Computed values

| Formula | Space group | Theory | Result |
|---|---|---|---|
| Bi2 Cu1 O6 Ta1 | P21/c, no. 14 | r²SCAN | Cu NQCC (absolute value) 63.4 MHz; highest ν_NQR(Cu) 32.4 MHz; EFG tensor eigenvalue Vzz for Ta 10.6 ×10²¹ V/m²; (Vxx − Vyy)/Vzz at the Ta site 0.91; Ta NQCC (absolute value) 816 MHz; highest ν_NQR(Ta) 159 MHz |
| Cs2 F12 Na1 Ti3 | R-3m, no. 166 | r2SCAN+U | Na NQCC (absolute value) 1.93 MHz; highest ν_NQR(Na) 0.966 MHz; EFG tensor eigenvalue Vzz for Ti 2.89 ×10²¹ V/m²; (Vxx − Vyy)/Vzz at the Ti site 0.29; Ti NQCC (absolute value) 17.2 MHz; highest ν_NQR(Ti) 3.66 MHz |
| C17H13ClCuN2O6 | P-1, no. 2 | r2SCAN+rVV10 | Cl NQCC (absolute value) 1.21 MHz; highest ν_NQR(Cl) 0.682 MHz |
| Cu2 In1 Sc2 | P42/mnm, no. 136 | r²SCAN | In NQCC (absolute value) 205 MHz; highest ν_NQR(In) 34.2 MHz |
| Hf1 La2 N2 Te2 | I4/mmm, no. 139 | r²SCAN | Hf NQCC (absolute value) 5285 MHz; highest ν_NQR(Hf) 1132 MHz; EFG tensor eigenvalue Vzz for N -3.77 ×10²¹ V/m²; (Vxx − Vyy)/Vzz at the N site 0.47; N NQCC (absolute value) 1.87 MHz; highest ν_NQR(N) 1.62 MHz |
| Pd2 Sc1 Zn2 | C2/m, no. 12 | r²SCAN | Pd NQCC (absolute value) 87.9 MHz; highest ν_NQR(Pd) 26.2 MHz; EFG tensor eigenvalue Vzz for Zn 4.29 ×10²¹ V/m²; (Vxx − Vyy)/Vzz at the Zn site 0.89; Zn NQCC (absolute value) 12.7 MHz; highest ν_NQR(Zn) 3.41 MHz |
| N1 Ru1 Y3 | Cmcm, no. 63 | r²SCAN | N NQCC (absolute value) 0.515 MHz; highest ν_NQR(N) 0.492 MHz |
| Hf1 Mo6 Ta1 | Amm2, no. 38 | r²SCAN | Ta NQCC (absolute value) 132 MHz; highest ν_NQR(Ta) 25.6 MHz |
| Mn1 Ni1 S4 V1 | Imma, no. 74 | r²SCAN | Mn NQCC (absolute value) 7.58 MHz; highest ν_NQR(Mn) 2.22 MHz; EFG tensor eigenvalue Vzz for V -3.45 ×10²¹ V/m²; (Vxx − Vyy)/Vzz at the V site 0.64; V NQCC (absolute value) 4.33 MHz; highest ν_NQR(V) 0.888 MHz |
| Cs1 F4 I1 | I4/mcm, no. 140 | r²SCAN | I NQCC (absolute value) 3731 MHz; highest ν_NQR(I) 1119 MHz; EFG tensor eigenvalue Vzz for F 15.0 ×10²¹ V/m²; (Vxx − Vyy)/Vzz at the F site 0.25 |
| Ca2Cu3GaGe4 | P-4m2 | r²SCAN | Ga NQCC (absolute value) 13.1 MHz; highest ν_NQR(Ga) 6.55 MHz |
| Br6 Cs1 Sr1 Y1 | P-31c, no. 163 | r2SCAN+rVV10 | Sr NQCC (absolute value) 7.42 MHz; highest ν_NQR(Sr) 1.24 MHz; EFG tensor eigenvalue Vzz for Y -1.15 ×10²¹ V/m²; (Vxx − Vyy)/Vzz at the Y site 0.00; EFG tensor eigenvalue Vzz for Br 7.42 ×10²¹ V/m²; (Vxx − Vyy)/Vzz at the Br site 0.63 |
| La1 Sc2 Zr1 | P4/mmm, no. 123 | r²SCAN | Sc NQCC (absolute value) 2.36 MHz; highest ν_NQR(Sc) 0.505 MHz; EFG tensor eigenvalue Vzz for Zr 4.88 ×10²¹ V/m²; (Vxx − Vyy)/Vzz at the Zr site 0.00; Zr NQCC (absolute value) 20.8 MHz; highest ν_NQR(Zr) 6.23 MHz |
| Cu1 In8 La2 | P4/mmm, no. 123 | r²SCAN | Cu NQCC (absolute value) 2.86 MHz; highest ν_NQR(Cu) 1.43 MHz |
| Ag1 As1 Pb1 Te3 | P21/m, no. 11 | r2SCAN+rVV10 | As NQCC (absolute value) 32.7 MHz; highest ν_NQR(As) 17.3 MHz |
| Fe1 Ga2 Hf3 Zr3 | P-62m, no. 189 | r²SCAN | Zr NQCC (absolute value) 8.84 MHz; highest ν_NQR(Zr) 2.59 MHz; EFG tensor eigenvalue Vzz for Fe 8.16 ×10²¹ V/m²; (Vxx − Vyy)/Vzz at the Fe site 0.01; EFG tensor eigenvalue Vzz for Ga 9.77 ×10²¹ V/m²; (Vxx − Vyy)/Vzz at the Ga site 0.00 |